Compound; Space group; System; Functional; Remark; Relaxation volume (charge +2, Fermi level at the valence band top) [Å³]; Relaxation volume (charge +2, Fermi level at the conduction band bottom) [Å³]
α-alumina; R-3c, rhombohedral; Hf_{i}, most stable configuration on the diffusion path; DFT-r2SCAN; not checked against measurements; 28.5; 44.4